First-principles data

Within r²SCAN, CsTl(SH)2 (I4/m) is found to have a r2SCAN band gap before spin-orbit correction of 2.43 eV.

tetragonal Li3PaO4 (#139) was studied in r²SCAN, where its r2SCAN band gap before spin-orbit correction equals 3.37 eV.

colquiriite-type LiCaGaF6 was studied in r²SCAN, where its r2SCAN band gap before spin-orbit correction equals 7.68 eV.

Within r²SCAN, AgInSeS (Cc) is found to have a r2SCAN band gap before spin-orbit correction of 0.66 eV.